crystal  case  functional  remark  d33,f along the film normal [pm/V]
polar Pca2₁ phase of ZrO2 with 6.25 cat.% Nd and compensating vacancies on 1.56% of O sites  (001) film with εxx = εyy = 0% in the film plane, one quasirandom Zr30Nd2O63 supercell, monodomain, index 1 for the long axis, index 3 for the polarization direction relative to fluorite  r²SCAN+rVV10  not checked against measurements  -4.95